Crystal, Case, Method, Energy relative to the unstrained cell [meV/atom], "Mean in-plane stress, positive in tension [GPa]"
layered lithium niobite, -0.75% biaxial strain in the (0001) plane, DFT (LDA), 1.998, -4.451